Simulation summary

When Br2 Cr1 F1 in No. 71 (lattice parameters set to CrFCl₂ values) is calculated with TM, the largest spin moment on one atom is 2.835 μB. When the Ti-Mo-Al compound Ti₂MoAl₃ in No. 65 is calculated with DFT-PBEsol, the energy of formation is -0.35 eV per atom. We ran DFT (r2SCAN) on Hg2 Pb3 S4 Se1 in No. 119 and found that its energy of formation is -0.33 eV per atom. We ran DFT-PBEsol on Cl2 Hg1 S1 Sb2 Se1 in No. 8 (remark: doubtful) and found that its onset of strong absorption (10 per μm) is 1.470 eV. We ran DFT (r2SCAN) on the yttrium aluminum oxide Y₃AlO₆ in No. 146 (at 9 GPa) (remark: doubtful) and found that its hole mass (harmonic mean over directions) is 1.318 m_e. When NiPtCuAl3 in Pmm2 is calculated with hybrid DFT (HSE06), the calculated band gap is 0.00 eV. When C5 Cu1 Fe1 N6 O1 in No. 107 ((110)-plane biaxial strain: +1.6%) is calculated with DFT-PBEsol, the calculated band gap is 0.92 eV. We ran B3LYP on Al4 As2 Ga1 In1 P4 in No. 8 (under uniaxial strain of +4.5% in the [001] direction) and found that its calculated band gap is 2.52 eV. When the Fe-Li-Cu-Ag compound Fe₂Li₆CuAg in No. 8 is calculated with DFT (LDA), the density of states within about 0.2 eV of the Fermi level is 0.498 states/eV per atom, the spin polarisation near the Fermi level is -22.07 % and the largest spin moment on one atom is 2.562 μB. We ran PBEsol+DMFT on Cr3Pt7 in C2/m and found that its largest lasting moment of a d shell in the paramagnet is 3.590 μB and its largest instantaneous moment of a d shell is 3.818 μB. When C₆H₁₂N₄O₈Ge in No. 2 is calculated with DFT-PBEsol (remark: doubtful), the mean electron mass is 7.78 electron masses. When the Ta-Ir-Al compound Ta₂IrAl₃ in No. 194 is calculated with rSCAN (remark: doubtful: it includes the strain energy of another functional's geometry), the energy of formation is -0.65 eV per atom. We ran OFR2 on the lead ruthenium tantalum oxide Pb₂RuTaO₆ in No. 123 and found that its density of states within about 0.2 eV of the Fermi level is 0.252 states/eV per atom, its spin polarisation near the Fermi level is -69.85 % and its largest spin moment on one atom is 0.749 μB. We ran DFT (LDA) on O8 Se3 Te1 in No. 6 (+2% uniaxial deformation along [010], cell otherwise fixed) and found that its calculated band gap is 3.25 eV. We ran PBEsol+SOC on the potassium sodium plutonium chloride KNaPuCl₆ in No. 8 ((001)-plane biaxial strain: +3%) and found that its net moment is 0.41 μB per atom. When the Sn-Pt-Ni compound Sn₃PtNi₁₂ in No. 123 is calculated with MACE-MPA-0 (machine-learned potential), the elastic constant C44 is 104.5 GPa, the Poisson's ratio (Hill average) is 0.302, the longitudinal speed of sound in a polycrystal is 5.276 km/s, the transverse speed of sound in a polycrystal is 2.807 km/s and the elastic Debye temperature is 399.9 K.